HSE06 ΔSCF on r2SCAN+rVV10 geometries gives a surface O atom (bonded to 3 Al; 0.1 Å below the surface's top heavy atom; one of 21 alike) of pristine α-Al2O3(0001) a core-level O 1s binding energy (from the vacuum level, calibrated to one measured line) of 535.40 eV and a core-level O 1s binding-energy shift (relative to the substrate's own line) of 0.16 eV.
DFT-LDA gives a 5-layer stack of WS2 in AbA CaC AbA BaB AcA stacking (stacking sequence read from the bottom up, capital letters denote anions) (remark: not checked against measurements) a calculated band gap of 0.95 eV.
HSE06 ΔSCF on r2SCAN geometries predicts that an O atom (of a hydroxyl; neighbours Zn at 2.01 Å (which has 4 O), In at 2.14 Å (6 O), In at 2.54 Å (6 O); H at 0.981 Å; 0.98 Å from the defect) at interstitial H (charge -1; as a hydroxyl; nearest metals Zn at 2.5 Å, In at 2.7 Å, Zn at 2.7 Å, In at 3.0 Å and Ga at 3.1 Å) in amorphous In-Ga-Zn-O (In:Ga:Zn = 2:2:1) (remark: a learned potential made the glass; metals trap two of the electrons, and in HSE06 such forms are almost never as stable as charge +1; without the cell's charged background, about 0.2 eV higher per unit of positive charge) has a core-level O 1s binding-energy shift (relative to its element's mean in the defect-free film) of 1.37 eV.
LAK on r2SCAN geometries predicts that an O atom (bonded to 1 In, 1 Ga and 2 Zn; 4.00 Å from the defect) at interstitial H (charge +1; as a hydroxyl; nearest metals Zn at 2.4 Å, In at 2.6 Å, In at 2.7 Å, Zn at 2.9 Å and Zn at 3.0 Å) in amorphous InGaZnO4 cooled from the melt at 3 K/ps (remark: such values missed their lab check; a learned potential made the glass) has a quadrupole coupling C_Q of ¹⁷O of -2.76 MHz.
DFT (r2SCAN) predicts that H at the Ru(0001)/Ti(0001) coincidence interface (ground-state site, 1 solute atom / 1.01 nm², 16:13 surface-cell match, in-plane rotation 13.9°, strain in Ti 2.2% and 2.2%) (remark: an idealized interface, with no sites tried inside the Ti) has a shortest H-Ti distance from the solute of 1.85 Å, a Hirshfeld magnetic moment of the H solute of 0.00 μB and a Voronoi volume of the H solute of 10.6 Å³.
CCSD(T)//PBE0-D3(BJ) gives the gas-phase reaction cyclo[C(CH3)(SiCl3)CHCHCHCH] → MeCp + SiCl3 (remark: not checked against measurements) a reaction enthalpy at 298 K of 305.5 kJ/mol.
r2SCAN+rVV10//rev-vdW-DF2 predicts that SiI surface species on an MoSi2(112) slab (tetragonal, Si-terminated) (remark: the same calculation in rev-vdW-DF2 missed its lab check; the surface itself rearranges; some starts fell apart, so it may be short-lived) has a formation energy (against SiH4(g), HI(g) and H2(g)) of -1.24 eV.
r2SCAN+rVV10 predicts that SiMe2(NMe2)2 adsorbed on dried amorphous SiO2, with strained, exposed Si and 1.4 free OH per nm² (adsorbed without dissociation, 0.69/nm²) (remark: one small patch, and a learned potential made the glass; the surface is metastable, as it has a lower form) has a net Bader charge on the adsorbate of 0.09 e and a vacuum level shift on adsorption of -1.31 eV.
scalar-relativistic LDA predicts that an isolated system of one neutral potassium atom and one neutral rubidium atom (lowest electronic state found, head-on collision, vs. center-of-mass energy) (remark: not checked against measurements) has a distance of closest approach (at 1 eV) of 2.427 Å, a distance of closest approach (at 3 eV) of 2.127 Å, a distance of closest approach (at 10 eV) of 1.776 Å, a distance of closest approach (at 30 eV) of 1.446 Å, a distance of closest approach (at 100 eV) of 1.089 Å and a distance of closest approach (at 300 eV) of 0.807 Å.
r2SCAN+rVV10 predicts that MoO2Cl2 on (1×1)-H/Ru(0001), H at fcc sites (adsorbed without dissociation, 0.99/nm²) has a net Bader charge on the adsorbate of -0.05 e and a work function change on adsorption of 0.16 eV.
scalar-relativistic CCSD(T) gives an isolated system of one neutral molybdenum atom and one neutral cesium atom (lowest electronic state found, head-on collision, vs. center-of-mass energy) (remark: not checked against measurements; less sure, as one determinant describes the pair poorly) a distance of closest approach (at 1 eV) of 2.414 Å, a distance of closest approach (at 3 eV) of 2.155 Å and a distance of closest approach (at 10 eV) of 1.841 Å.
scalar-relativistic LDA gives an isolated pair of neutral Zr and Ta atoms (lowest electronic state found, classical scattering by the repulsive part of the potential, by centre-of-mass energy) (remark: not checked against measurements) a momentum-transfer cross section (at 100 eV) of 4.73 Å², a momentum-transfer cross section (at 300 eV) of 3.17 Å², a momentum-transfer cross section (at 1000 eV) of 1.85 Å² and a momentum-transfer cross section (at 3000 eV) of 1.03 Å².
RPBE//r2SCAN+rVV10 gives the removal of one surface atom as HfCl4(g) on rearranged configuration of clean monoclinic HfO2(001) after Cl-for-O substitution (5.7 O nm⁻², 2 Cl per O) (lateral cell area of 1.05 nm²) (remark: not checked against measurements; a rebuilt layer, which a real surface needn't reach; an upper bound) a removal energy (at the easiest site found, with any ligands taken from the surface) of 0.67 eV.
harmonic transition-state theory on r2SCAN+rVV10//rev-vdW-DF2 gives CH3N* → CH2N* + H* on the Si-terminated C54-TiSi2(111) surface (remark: the same calculation in rev-vdW-DF2 missed its lab check on barriers) a log10 of the forward rate constant in s⁻¹ (200 °C) of 1.5, a log10 of the forward rate constant in s⁻¹ (300 °C) of 3.4, a log10 of the forward rate constant in s⁻¹ (400 °C) of 4.8 and a log10 of the backward rate constant in s⁻¹ (300 °C, per site at unit coverages) of 8.7.
harmonic transition-state theory on r2SCAN+rVV10//rev-vdW-DF2 predicts that the reaction Ti(NH2)(HI)I2* → Ti(NH2)I2* + HI* on N/Ti-terminated TiN(100) (remark: the same calculation in rev-vdW-DF2 missed its lab check on barriers; the path may not begin at the reactant's pose) has a log10 of the backward rate constant in s⁻¹ (300 °C, per site at unit coverages) of 12.0.
DFT (r2SCAN) gives an O atom (bonded to 1 Ga and 3 Zn; 3.34 Å from the defect) at an O vacancy (charge 0; the missing O was bonded to 1 In, 1 Ga and 1 Zn; nearest metals Zn at 1.5 Å, Ga at 1.6 Å, In at 2.5 Å, Ga at 3.1 Å and Ga at 3.1 Å) in amorphous In-Ga-Zn-O (In:Ga:Zn = 1:3:2) (remark: not checked against measurements; a learned potential made the glass; with the core hole its sign may differ) an initial-state O 1s binding-energy shift (relative to its element's mean in the defect-free film) of -0.16 eV and an initial-state O 1s binding-energy shift (relative to the same atom without the defect) of -0.30 eV.
transition-state theory on rev-vdW-DF2//r2SCAN+rVV10 gives the reaction EtSH → SEt* + H* (by S-H scission; EtSH = ethanethiol) on W(110) (clean surface) (1.13 nm² supercell, gas pressure 10 Pa) (remark: this method missed its lab check on sticking probabilities; an upper limit; no saddle was found) a log10 of the reaction probability per collision (250 °C) of 0.0.
DFT (r2SCAN) predicts that Al substituting for Ni at the Σ3 (111)[1-10] symmetric tilt grain boundary in CsCl-type NiAl (one antisite atom per 0.57 nm²) (remark: not checked against measurements; a lower, rearranged form isn't counted) has a Rice-Wang change in the work of separation per antisite atom (negative if embrittling) (antisite atom at its most stable site on either fracture surface) of -1.20 eV, a change in the work of separation per area (antisite atom at its most stable site on either fracture surface) of -0.34 J/m² and a free-surface segregation energy from a substitutional site in bulk NiAl (negative if bound) (antisite atom at its most stable site on either fracture surface) of -1.90 eV.
PBEsol + Kubo-Greenwood gives a random distribution of ruthenium vacancies in Ru2Si (#62) (6.2 defects per 100 lattice sites, i.e. 9% of the Ru sublattice, static lattice, directionally averaged) (remark: not checked against measurements) a residual resistivity of 142 μΩ cm and a residual resistivity per defect concentration of 23 μΩ cm per % of sites.
harmonic transition-state theory on RPBE//rev-vdW-DF2 predicts that the reaction N(CH3)2* + NH3* → HN(CH3)2* + NH2* on Mo(321) has a log10 of the forward rate constant in s⁻¹ (200 °C, per site at unit coverages) of 2.5, a log10 of the forward rate constant in s⁻¹ (300 °C, per site at unit coverages) of 4.1, a log10 of the forward rate constant in s⁻¹ (400 °C, per site at unit coverages) of 5.2 and a log10 of the backward rate constant in s⁻¹ (300 °C, per site at unit coverages) of 3.6.
transition-state theory with Eckart tunneling on r2SCAN-D4//ωB97X-D3(BJ) gives the gas-phase addition MoO2Cl2 + NH3 → MoO(NH2)(OH)Cl2 (remark: not checked against measurements; may be far slower at low pressure) a log10 of the rate constant in cm³ molecule⁻¹ s⁻¹ (100 °C, high-pressure limit) of -25.2, a log10 of the rate constant in cm³ molecule⁻¹ s⁻¹ (200 °C, high-pressure limit) of -22.8, a log10 of the rate constant in cm³ molecule⁻¹ s⁻¹ (300 °C, high-pressure limit) of -21.2 and a log10 of the rate constant in cm³ molecule⁻¹ s⁻¹ (400 °C, high-pressure limit) of -20.0.
transition-state theory on rev-vdW-DF2//r2SCAN+rVV10 predicts that the reaction Si-H* + Hf(NMe2)4 → Si-Hf(NMe2)3* + HNMe2 (Hf(NMe2)4 = tetrakis(dimethylamido)hafnium) on 4H-SiC(0001) surface with each outermost Si atom capped by a single H (0.98 nm² supercell, gas pressure 10 Pa) (remark: this method missed its lab check on sticking probabilities; from a constrained structure, not a true saddle; on the hexagonally stacked one of this polytype's two terraces; with estimated vibrations) has a Arrhenius activation energy of the reaction from the adsorbed state (250 °C) of 0.96 eV, a log10 of the rate constant of the reaction from the adsorbed state in s⁻¹ (250 °C) of 0.7 and a log10 of the reaction probability per collision (250 °C) of -14.0.
HSE06 ΔSCF on r2SCAN+rVV10 geometries predicts that a Ge atom (bonded to 4 C) of gaseous tetraethylgermane (GeEt4) (isolated molecule) (remark: a 3p hole stands in for the 3d one) has a core-level Ge 3d5/2 binding energy (from the vacuum level, calibrated to one measured line) of 34.96 eV and a core-level Ge 3d5/2 binding-energy shift (relative to Ge bonded to 4 H in gaseous GeH4) of -1.89 eV.
RPBE + defect scattering theory predicts that a sulfur substitutional on aluminum (SAl) in RuAl (#221) (remark: not checked against measurements) has a residual resistivity in the dilute limit of 2.85 μΩ cm per at.%.
CCSD(T)//ωB97X-D3(BJ) predicts that the gas-phase ion-pair formation e⁻ + AlMe(OEt) → Al(OEt)⁺ + CH3⁻ + e⁻ (remark: not checked against measurements) has a thermochemical threshold energy at 0 K of 9.93 eV.
RPBE//r2SCAN+rVV10 gives an inhibitor layer of benzoic acid (bound by PhCOOH → C7H5O2* + ½ H2) on Cu(111) (clean surface) (lateral cell area: 1.48 nm²) (remark: r2SCAN+rVV10 missed its lab check on layers' densities and losses) a reaction energy per added molecule (from 0 to 0.7 per nm²) of 0.12 eV, a reaction energy per added molecule (from 0.7 to 1.3 per nm²) of 0.44 eV, a reaction energy per added molecule (from 1.3 to 2 per nm²) of 0.33 eV, a reaction energy per added molecule (from 2 to 2.7 per nm²) of 0.27 eV, a reaction energy per added molecule (from 2.7 to 3.4 per nm²) of 0.58 eV and a reaction energy per added molecule (from 3.4 to 4 per nm²) of 0.55 eV.
ωB97M(2)//PBE0-D3(BJ) predicts that the gas-phase reaction Zr(OH)(OMe)3 → Zr(OMe)3 + OH (remark: not checked against measurements) has a bond dissociation enthalpy at 298 K of 517.1 kJ/mol.
DFT (r2SCAN) predicts that an H atom (of a hydroxyl; nearest O at 0.970 and 2.37 Å; its O has Zn at 2.02 Å (which has 4 O), In at 2.21 Å (6 O), Zn at 2.26 Å (5 O)) at interstitial H (charge +1; as a hydroxyl; nearest metals Zn at 2.5 Å, Zn at 2.7 Å, Zn at 2.8 Å, In at 2.9 Å and Ga at 3.6 Å) in amorphous In-Ga-Zn oxide (In:Ga:Zn = 4:2:3) (remark: such values missed their lab check, which had only other elements; a learned potential made the glass) has a quadrupole coupling C_Q of ²H of 0.288 MHz and a field-gradient asymmetry η of 0.01.
scalar-relativistic r2SCAN gives an isolated system of one neutral aluminum atom and one neutral argon atom (lowest-lying state found, measured from the free-atom dissociation limit) (remark: not checked against measurements) an interaction energy (2.6 Å apart) of 0.302 eV, an interaction energy (2.8 Å apart) of 0.153 eV, an interaction energy (3 Å apart) of 0.068 eV and an interaction energy (3.25 Å apart) of 0.015 eV.